film of P6₃/mmc Mg(101̄0) on I4₁/amd YVO₄(110); r2SCAN+rVV10 (remark: this method failed a lab check: work of separation); work of separation: 0.998 J/m2
I-4 Ni3P(110) on Cmcm ZrSi(111), fit 3; r2SCAN+rVV10; work of separation: 2.98 J/m2; d_min (film–substrate): 2.15 angstrom; junction contact potential: 0.667 eV
Fm-3m Ag(111) on C2/m In2Ge2O7(010); r2SCAN+rVV10 (remark: this method failed a lab check: work of separation); work of separation: 1.24 J/m2
Fm-3m NdSe(100) on Fm-3m TbTe(100); r2SCAN+rVV10; work of separation: 1.23 J/m2; d_min (film–substrate): 2.84 angstrom; junction contact potential: -0.793 eV
film of R3̄m LiPb(112̄0) on I4₁/amd Mg₂NF(001); r2SCAN+rVV10 (remark: this method failed a lab check: work of separation); work of separation: 0.634 J/m2
film of Fdd2 Au₂O₃(010) on Pnnm OsP₂(010), lattice match 2; r2SCAN+rVV10; work of separation: 3.50 J/m2; d_min (film–substrate): 1.54 angstrom; interface dipole Δ: 1.57 eV
film of Fm3̄m Pb(100) on P2₁ HfZrO₄(001) [ferroelectric hafnia (100)]; r2SCAN+rVV10 (remark: this method failed a lab check: work of separation); work of separation: 0.466 J/m2
film of P4₁2₁2 MgAs₄(100) on P3̄m1 Ge₂Sb₂Te₅(0001); r2SCAN+rVV10; work of separation: 0.240 J/m2; d_min (film–substrate): 2.92 angstrom; interface dipole Δ: 0.169 eV
Im-3m Li(100) on P63/mmc Ti2AlN(0001); r2SCAN+rVV10; work of separation: 1.98 J/m2; d_min (film–substrate): 2.88 angstrom; junction contact potential: -1.93 eV
film of Im3̄m W(100) on P6₃/m Nb₃Se₄(101̄0); r2SCAN+rVV10; work of separation: 2.66 J/m2; d_min (film–substrate): 2.45 angstrom; junction contact potential: 0.726 eV
Pd(111) on KTaO3(110) (cubic perovskite structure); r2SCAN+rVV10 (remark: this method failed a lab check: a work of adhesion's change between two substrates); work of separation: 0.900 J/m2; W_adh (upper limit 2 × metal surface energy): 0.897 J/m2; contact angle: 122 °
C2/m Sr2Ru3O10(100) on Cmcm TiSi2(001); r2SCAN+rVV10; work of separation: 2.63 J/m2; d_min (film–substrate): 1.63 angstrom; junction contact potential: -0.399 eV
Cu(111) on LiGaO₂(010) (β-NaFeO2 type); r2SCAN+rVV10 (remark: this method failed a lab check: a work of adhesion's change between two substrates); work of separation: 1.30 J/m2; W_adh (upper limit 2 × metal surface energy): 1.30 J/m2; contact angle: 107 °
Fm-3m Ar(111) on C2221 Y3TaO7(110); r2SCAN+rVV10; work of separation: 0.188 J/m2; d_min (film–substrate): 3.14 angstrom; interface dipole Δ: -0.626 eV
film of P6₃/mmc WSe₂(0001) on P6₃/mmc Al₅C₃N(0001); r2SCAN+rVV10; work of separation: 0.536 J/m2; d_min (film–substrate): 2.86 angstrom; interface dipole Δ: -0.129 eV
film of F4̄3m NiMnSb(100) on Fm3̄m RbH(100); r2SCAN+rVV10 (remark: this method failed a lab check: work of separation); work of separation: 1.71 J/m2